Simulation summary

r2SCAN gives a freestanding sheet of ordered Al<sub>0.5</sub>Ga<sub>0.5</sub>Te<sub>0.5</sub>Se<sub>0.25</sub>S<sub>0.25</sub> (remark: doubtful: it includes the strain energy of another functional's geometry) a mixing energy relative to isostructural Al<sub>4</sub>Te<sub>2</sub>SeS and Ga<sub>4</sub>Te<sub>2</sub>SeS sheets of -19.58 meV atom⁻¹. HSE06@PBE predicts that ZrO<sub>2</sub>(100) in Pca2<sub>1</sub>, No. 29 (10.6 Å thin film) has an electron affinity (EA) of 2.7 eV. As measured, ZrO2 (phase not stated) has an electron affinity of 2.5 eV. PBEsol+D3 predicts that a (110) film of GaSb (about 9 Å thick, with P for the outermost Sb) has an electron affinity (EA) of 4.3 eV. PBEsol gives CuO in P4<sub>2</sub>/mmc, No. 131 an electronic DOS in a window of about ±0.2 eV centered on the Fermi energy of 0.534 states/eV per atom and an average Fermi velocity of 3.098 10⁵ m/s. RPBE gives AlIn<sub>5</sub>As<sub>6</sub>(010) in Cm, No. 8 (6.4 Å thin film) an electron affinity (EA) of 4.2 eV. PBEsol gives Hg<sub>Na</sub> in NaIO<sub>2</sub>F<sub>2</sub> in Cmcm, No. 63 (1 in every 4 substituted) a maximum site-projected spin moment of 0.409 μ_B. r²SCAN+rVV10 predicts that HfZrTiGeO<sub>8</sub> in P222, No. 16 has a volume of 10 Å³ per atom. PBE predicts that Sc<sub>2</sub>AlBiO<sub>6</sub> in R3, No. 146 has a formation energy per atom of -2.7 eV atom⁻¹.